Ir in Fm-3m, free-standing 3 nm thick (110) film, 22 atomic layers, 300 K, current along [1-10] | RPBE on rescaled r2SCAN geometries (remark: not checked against measurements) | ballistic conductance per width: 58.4 G₀/nm | ballistic conductance per cross-sectional area: 1.50 ×10¹⁵ S/m² | ratio to the bulk's ballistic conductance per area: 0.750 | ratio to the bulk's conductivity (at the same constant relaxation time): 0.603